Simulation summary

Task: estimate the r²SCAN result for wurtzite Al0.67Sc0.33N with Y on 8.33% of the cation sites (stress-free, one quasi-random Al28Sc16Y4N48 cell).
Answer: piezoelectrically stiffened longitudinal sound velocity along the c axis 8.32 km/s

Task: estimate the transition-state theory on rev-vdW-DF2//r2SCAN+rVV10 result for the reaction O-H* + MoO2Cl2 → O-MoO2Cl* + HCl (first ligand exchange) on TiN(111), with a full layer of O in the places of the next N, and H on one O in three (0.93 nm² cell) (remark: r2SCAN+rVV10 missed its lab check on barriers; the path was followed in a higher electronic state).
Answer: log10 of the surface reaction rate constant in s⁻¹, starting from the adsorbed state, at 400 °C 7.5